Computed values

| Formula | Symmetry | Method | Result |
|---|---|---|---|
| BaTmAuTe3 | Cmcm | r2SCAN+rVV10 | DOS effective mass md* of the conduction band 0.95 m_e; effective density of states for electrons at room temperature 2.3e+19 cm⁻³; splitting between the lowest and second-lowest conduction bands 0.11 eV; hole mass 0.37 m_e; m*_DOS,h 0.45 m_e; effective density of states at the valence band edge at room temperature 7.6e+18 cm⁻³ |
| Sm3CuSnS7 | P6_3 | DFT (r2SCAN) | DOS effective mass md* of the conduction band 1.9 m_e; effective density of states for electrons at room temperature 6.4e+19 cm⁻³; splitting between the lowest and second-lowest conduction bands 0.24 eV; hole mass 1.3 m_e; m*_DOS,h 2.0 m_e; effective density of states at the valence band edge at room temperature 7e+19 cm⁻³ |
| Sr8La3Ru3O21 | P1 | DFT (r2SCAN) | DOS effective mass md* of the conduction band 9.8 m_e; effective density of states for electrons at room temperature 7.6e+20 cm⁻³; energy separation to the next conduction band of the same spin 0.01 eV; m*_DOS,h 13 m_e; effective density of states at the valence band edge at room temperature 1.1e+21 cm⁻³; ΔE to next VB (same spin) 0.05 eV |
| orthorhombic distrontium silicide | - | DFT (r2SCAN) | DOS effective mass md* of the conduction band 0.34 m_e; effective density of states for electrons at room temperature 5.1e+18 cm⁻³; splitting between the lowest and second-lowest conduction bands 0.65 eV; hole mass 0.65 m_e; m*_DOS,h 1.3 m_e; effective density of states at the valence band edge at room temperature 3.8e+19 cm⁻³ |
| CsTlAg2F6 | R3 | DFT (r2SCAN) | DOS effective mass md* of the conduction band 0.56 m_e; effective density of states for electrons at room temperature 1.1e+19 cm⁻³; splitting between the lowest and second-lowest conduction bands 3.60 eV; hole mass 7.1 m_e; m*_DOS,h 20 m_e; effective density of states at the valence band edge at room temperature 2.2e+21 cm⁻³ |
| In2SiO5 | Pnnm | DFT (r2SCAN) | DOS effective mass md* of the conduction band 0.35 m_e; effective density of states for electrons at room temperature 5.3e+18 cm⁻³; splitting between the lowest and second-lowest conduction bands 2.14 eV; hole mass 4.4 m_e; m*_DOS,h 10 m_e; effective density of states at the valence band edge at room temperature 7.9e+20 cm⁻³ |
| LiInAl2Cl8 | P-3m1 | r2SCAN+rVV10 | DOS effective mass md* of the conduction band 9.8 m_e; effective density of states for electrons at room temperature 7.7e+20 cm⁻³; splitting between the lowest and second-lowest conduction bands 0.27 eV; hole mass 3.0 m_e; m*_DOS,h 5.1 m_e; effective density of states at the valence band edge at room temperature 2.9e+20 cm⁻³ |
| CdZnSe2 | I-42d | r2SCAN+rVV10 | DOS effective mass md* of the conduction band 0.11 m_e; effective density of states for electrons at room temperature 9.3e+17 cm⁻³; splitting between the lowest and second-lowest conduction bands 1.82 eV; hole mass 0.71 m_e; m*_DOS,h 1.4 m_e; effective density of states at the valence band edge at room temperature 4e+19 cm⁻³ |
| C12H24Ca2N6NiO24 | P-1 | r2SCAN+U+rVV10 | DOS effective mass md* of the conduction band 10 m_e; effective density of states for electrons at room temperature 8.1e+20 cm⁻³; energy separation to the next conduction band of the same spin 0.07 eV; energy distance to the bottom of the conduction band of opposite spin 0.02 eV; hole mass 39 m_e; m*_DOS,h 8.0 m_e |
| Cs3Bi2ScS6 | C2/m | r2SCAN+rVV10 | DOS effective mass md* of the conduction band 0.76 m_e; effective density of states for electrons at room temperature 1.7e+19 cm⁻³; splitting between the lowest and second-lowest conduction bands 0.62 eV; hole mass 0.88 m_e; m*_DOS,h 3.2 m_e; effective density of states at the valence band edge at room temperature 1.4e+20 cm⁻³ |
| Rb3La2UTe6 | C2/m | r2SCAN+rVV10 | DOS effective mass md* of the conduction band 0.87 m_e; effective density of states for electrons at room temperature 2e+19 cm⁻³; energy separation to the next conduction band of the same spin 0.17 eV; energy distance to the bottom of the conduction band of opposite spin 0.13 eV; hole mass 21 m_e; m*_DOS,h 11 m_e |
| Rb5K3H8 | R-3m | r2SCAN+rVV10 | DOS effective mass md* of the conduction band 0.72 m_e; effective density of states for electrons at room temperature 1.5e+19 cm⁻³; splitting between the lowest and second-lowest conduction bands 0.00 eV; hole mass 1.5 m_e; m*_DOS,h 2.8 m_e; effective density of states at the valence band edge at room temperature 1.2e+20 cm⁻³ |
| Ba2Zr6BCl17 | I4/m | r2SCAN+rVV10 | DOS effective mass md* of the conduction band 4.0 m_e; effective density of states for electrons at room temperature 2e+20 cm⁻³; splitting between the lowest and second-lowest conduction bands 0.82 eV; hole mass 2.6 m_e; m*_DOS,h 13 m_e; effective density of states at the valence band edge at room temperature 1.2e+21 cm⁻³ |
| Y2Si(PO4)2(P2O7) | P2_12_12 | DFT (r2SCAN) | DOS effective mass md* of the conduction band 0.56 m_e; effective density of states for electrons at room temperature 1e+19 cm⁻³; splitting between the lowest and second-lowest conduction bands 0.42 eV; hole mass 4.0 m_e; m*_DOS,h 5.6 m_e; effective density of states at the valence band edge at room temperature 3.4e+20 cm⁻³ |
| RbCuBr6 | P-1 | r2SCAN+rVV10 | DOS effective mass md* of the conduction band 1.3 m_e; effective density of states for electrons at room temperature 3.5e+19 cm⁻³; splitting between the lowest and second-lowest conduction bands 2.10 eV; hole mass 1.4 m_e; m*_DOS,h 4.3 m_e; effective density of states at the valence band edge at room temperature 2.3e+20 cm⁻³ |
| La2ZnRuO6 | P2_1/m | DFT (r2SCAN) | DOS effective mass md* of the conduction band 6.4 m_e; effective density of states for electrons at room temperature 4e+20 cm⁻³; energy separation to the next conduction band of the same spin 0.01 eV; hole mass 5.4 m_e; m*_DOS,h 9.0 m_e; effective density of states at the valence band edge at room temperature 6.8e+20 cm⁻³ |
| Bi2SnO5 | Pnma | DFT (r2SCAN) | DOS effective mass md* of the conduction band 1.7 m_e; effective density of states for electrons at room temperature 5.5e+19 cm⁻³; splitting between the lowest and second-lowest conduction bands 0.00 eV; hole mass 3.1 m_e; m*_DOS,h 5.3 m_e; effective density of states at the valence band edge at room temperature 3e+20 cm⁻³ |
| CsBiMnCl6 | P312 | r2SCAN+U+rVV10 | DOS effective mass md* of the conduction band 1.1 m_e; effective density of states for electrons at room temperature 3.1e+19 cm⁻³; energy separation to the next conduction band of the same spin 0.22 eV; energy distance to the bottom of the conduction band of opposite spin 0.06 eV; hole mass 14 m_e; m*_DOS,h 9.9 m_e |
| cubic potassium manganese trifluoride | - | r2SCAN+U | DOS effective mass md* of the conduction band 0.52 m_e; effective density of states for electrons at room temperature 9.5e+18 cm⁻³; energy separation to the next conduction band of the same spin 1.60 eV; hole mass 10 m_e; m*_DOS,h 35 m_e; effective density of states at the valence band edge at room temperature 5.2e+21 cm⁻³ |
| C14H18F6N2O2 | P-1 | r2SCAN+rVV10 | DOS effective mass md* of the conduction band 11 m_e; effective density of states for electrons at room temperature 9.6e+20 cm⁻³; splitting between the lowest and second-lowest conduction bands 0.35 eV; hole mass 9.1 m_e; m*_DOS,h 7.6 m_e; effective density of states at the valence band edge at room temperature 5.3e+20 cm⁻³ |
| BaInIO6 | P312 | DFT (r2SCAN) | DOS effective mass md* of the conduction band 0.53 m_e; effective density of states for electrons at room temperature 9.8e+18 cm⁻³; splitting between the lowest and second-lowest conduction bands 3.11 eV; hole mass 7.8 m_e; m*_DOS,h 17 m_e; effective density of states at the valence band edge at room temperature 1.8e+21 cm⁻³ |
| C14H12BrClOS | P1 | r2SCAN+rVV10 | DOS effective mass md* of the conduction band 7.8 m_e; effective density of states for electrons at room temperature 5.5e+20 cm⁻³; splitting between the lowest and second-lowest conduction bands 0.17 eV; hole mass 16 m_e; m*_DOS,h 9.7 m_e; effective density of states at the valence band edge at room temperature 7.6e+20 cm⁻³ |
| Cs3Sc3TiS8 | R-3m | r2SCAN+rVV10 | DOS effective mass md* of the conduction band 1.0 m_e; effective density of states for electrons at room temperature 2.6e+19 cm⁻³; splitting between the lowest and second-lowest conduction bands 0.10 eV; hole mass 0.69 m_e; m*_DOS,h 1.9 m_e; effective density of states at the valence band edge at room temperature 6.6e+19 cm⁻³ |
| cupric hexafluorosilicate (CuSiF6) | P-1 | DFT (r2SCAN) | DOS effective mass md* of the conduction band 17 m_e; effective density of states for electrons at room temperature 1.7e+21 cm⁻³; energy distance to the bottom of the conduction band of opposite spin 4.43 eV; hole mass 50 m_e; m*_DOS,h 18 m_e; effective density of states at the valence band edge at room temperature 1.9e+21 cm⁻³ |
| SrBi2SnO6 | R3 | DFT (r2SCAN) | DOS effective mass md* of the conduction band 3.2 m_e; effective density of states for electrons at room temperature 1.4e+20 cm⁻³; splitting between the lowest and second-lowest conduction bands 0.55 eV; hole mass 13 m_e; m*_DOS,h 16 m_e; effective density of states at the valence band edge at room temperature 1.7e+21 cm⁻³ |
| Sr2CaP2 | Cmc2_1 | r2SCAN+rVV10 | DOS effective mass md* of the conduction band 0.52 m_e; effective density of states for electrons at room temperature 9.4e+18 cm⁻³; splitting between the lowest and second-lowest conduction bands 0.73 eV; hole mass 0.71 m_e; m*_DOS,h 1.1 m_e; effective density of states at the valence band edge at room temperature 2.8e+19 cm⁻³ |
| C6H4CdN6O8Pb2 | C2/c | r2SCAN+rVV10 | DOS effective mass md* of the conduction band 4.9 m_e; effective density of states for electrons at room temperature 2.7e+20 cm⁻³; splitting between the lowest and second-lowest conduction bands 0.04 eV; hole mass 2.4 m_e; m*_DOS,h 3.3 m_e; effective density of states at the valence band edge at room temperature 1.5e+20 cm⁻³ |
| dashkovaite (magnesium formate dihydrate) | - | r2SCAN+rVV10 | DOS effective mass md* of the conduction band 6.4 m_e; effective density of states for electrons at room temperature 4e+20 cm⁻³; splitting between the lowest and second-lowest conduction bands 0.00 eV; hole mass 7.6 m_e; m*_DOS,h 12 m_e; effective density of states at the valence band edge at room temperature 1.1e+21 cm⁻³ |
| Ca6N3H2Br | P-3m1 | DFT (r2SCAN) | DOS effective mass md* of the conduction band 2.2 m_e; effective density of states for electrons at room temperature 8.3e+19 cm⁻³; splitting between the lowest and second-lowest conduction bands 0.18 eV; hole mass 7.3 m_e; m*_DOS,h 27 m_e; effective density of states at the valence band edge at room temperature 3.5e+21 cm⁻³ |
| Na2NbI6 | R-3 | r2SCAN+rVV10 | DOS effective mass md* of the conduction band 1.1 m_e; effective density of states for electrons at room temperature 3e+19 cm⁻³; energy separation to the next conduction band of the same spin 0.08 eV; energy distance to the bottom of the conduction band of opposite spin 0.54 eV; hole mass 2.0 m_e; m*_DOS,h 1.9 m_e |
| Li2CaZrCl8 | P-1 | r2SCAN+rVV10 | DOS effective mass md* of the conduction band 4.3 m_e; effective density of states for electrons at room temperature 2.3e+20 cm⁻³; splitting between the lowest and second-lowest conduction bands 0.20 eV; hole mass 5.4 m_e; m*_DOS,h 5.5 m_e; effective density of states at the valence band edge at room temperature 3.2e+20 cm⁻³ |
| C12H14Br2SiZr | C2/c | r2SCAN+rVV10 | DOS effective mass md* of the conduction band 7.9 m_e; effective density of states for electrons at room temperature 5.6e+20 cm⁻³; splitting between the lowest and second-lowest conduction bands 0.00 eV; hole mass 4.3 m_e; m*_DOS,h 6.0 m_e; effective density of states at the valence band edge at room temperature 3.7e+20 cm⁻³ |